Computed values

gas-phase dissociative ionization e⁻ + CuCp(C2H4) → CuCp + C2H4⁺ + 2 e⁻ / r²SCAN-D4//ωB97X-D3(BJ) (remark: not checked against measurements) / thermochemical threshold at 0 K 12.41 eV
reaction of adsorbed IrF with adsorbed H to give adsorbed Ir and adsorbed HF on Al/Ir-terminated IrAl(110) / optB88-vdW//rev-vdW-DF2 (remark: the same calculation in rev-vdW-DF2 missed its lab check; the saddle is only one stage's, and another may be higher; DFT didn't follow the whole path) / energy barrier measured from the isolated adsorbed reactants 1.35 eV
a-InGaZnO4, Ga atom (bonded to 4 O; 3.82 Å from the defect) at an O vacancy (charge +2; the missing O was bonded to 2 Ga and 1 Zn; nearest metals Zn at 1.9 Å, Ga at 2.1 Å, Ga at 2.7 Å, In at 3.6 Å and Ga at 3.8 Å) / r2SCAN meta-GGA (remark: such values missed their lab check; a learned potential made the glass; includes a lasting rearrangement of the glass) / C_Q(⁷¹Ga) -14.5 MHz / asymmetry parameter of the nuclear quadrupole interaction 0.74
neutral I atom interacting with a neutral Bi atom in vacuum, lowest electronic state found, classical scattering by the repulsive part of the potential, by centre-of-mass energy / scalar-relativistic ωB97M-V (remark: not checked against measurements) / cross section for momentum transfer at an energy of 100 eV 6.43 Å² / cross section for momentum transfer at an energy of 300 eV 4.15 Å² / cross section for momentum transfer at an energy of 1000 eV 2.40 Å² / cross section for momentum transfer at an energy of 3000 eV 1.33 Å²
α-alumina, interstitial N atom (N_{i}), charge 0, C1 symmetry, atom: the defect's N, with 1 O and 3 Al as neighbours / r2SCAN meta-GGA / highest single-atom vibrational wavenumber with all other atoms frozen 987 cm⁻¹ / second-highest vibrational wavenumber from the single-atom partial Hessian (all other atoms frozen) 742 cm⁻¹ / lowest principal Einstein frequency of the atom with the rest of the lattice held fixed 438 cm⁻¹
clean Rh(111), C atom (bonded to 3 H and N; one of 9 alike) of intact adsorbed Ta(NMe2)5, coverage 1.01 per nm² / r²SCAN ΔSCF on r²SCAN+rVV10 geometries (remark: not checked against measurements; at best metastable, as a reacted form is lower; the hole is probably overscreened in this small cell; a charge-transfer final state, so the main line may lie higher) / C 1s core-level shift with respect to C bound to 3 H and N in gaseous PDMAT after adding the adsorbate-free surface's work function 0.18 eV / final-state (screening) part of the C 1s shift (relative to C bonded to 3 H and N in gaseous Ta(NMe2)5, after adding the adsorbate-free surface's work function) -1.60 eV
TiN(111), with a full layer of O in the places of the next N, and H on one O in three, reaction O-H* + AlMe3 → O-AlMe2* + CH4 (AlMe3 = trimethylaluminium), 0.93 nm² cell / RPBE//r²SCAN+rVV10 (remark: r2SCAN+rVV10 missed its lab check on barriers) / activation barrier from the adsorbed state 0.23 eV / apparent barrier (transition state vs. separated reactants) -0.15 eV
densified amorphous SiO2, one Cl2 molecule, at one cell's bottleneck, in a ring of 10 Si and 10 O atoms, centred 2.14 Å from the nearest atom of the undisturbed glass, closest contact Cl to O 2.39 Å / r²SCAN+rVV10 (remark: the glass is a bond-switching model; for the intact gas, which may also react with the glass) / length of the diffusive jump over the energy barrier 3.1 Å / greatest start-to-end displacement of an atom of the glass matrix in the activated hop 1.1 Å / diffusion barrier of that individual hop from its less stable site, with coarser settings 0.38 eV / ΔE‡ for that one hop from the deeper to the shallower site (coarser settings) 1.71 eV